r²SCAN+rVV10 gives the reaction Si3H8(g) → SiH(SiH3)2* + H* (dissociative adsorption; SiH(SiH3)2 goes to the Si adatom and H to the Si rest atom) at an adatom and the nearest rest atom (bare Si and bare Si) on clean silicon (111)-2×2 surface with adatoms (slab area 1.54 nm² per cell) a Si-Si distance at the transition state (a bond that the reaction forms) of 2.66 Å, a H-Si distance at the transition state (a bond that the reaction forms) of 2.07 Å, a Si-H distance at the transition state (a bond that the reaction breaks) of 1.65 Å and a lower bound on the transition state's imaginary frequency of 413 cm-1.